DFT results

NaBe6Br13 in R-3
functional: hybrid DFT (HSE06)
calculated band gap: 4.33 eV